## Cu3AlGa2Te6 (No. 8), Cm ordering, 40% unlike pairs
DFT (LDA) results
remark: doubtful: it includes the strain energy of another functional's geometry
energy per atom referenced to the P31m atomic arrangement: -13.77 meV atom⁻¹